P on Si's site next to a vacancy of C in 3C-SiC [F-43m] (3C polytype, charge 0, spin 1/2, about Cs symmetry, nucleus: C with 4 Si at 1.88 to 1.89 Å, 1.89 Å from the atom with the most spin, mean of 2 alike) was studied in r2SCAN on HSE06 geometries (remark: in a test radical the isotropic part was over 25% off the all-electron value), where its isotropic ¹³C hyperfine coupling a equals 8.40 MHz and its axial ¹³C hyperfine coupling b (A∥ = a + 2b) equals 2.60 MHz. A substitutional Cd dopant in cubic diamond (C) (charge 0, spin 1, about C3v symmetry, nucleus: C with 4 C at 1.48 to 1.56 Å, 1.48 Å from the atom with the most spin, mean of 3 alike) was studied in DD-PBE0 on HSE06 geometries, where its isotropic ¹³C hyperfine coupling a equals -8.33 MHz, its axial ¹³C hyperfine coupling b (A∥ = a + 2b) equals 0.66 MHz and its net spin on the atom (in its Voronoi cell) equals -0.003 electrons.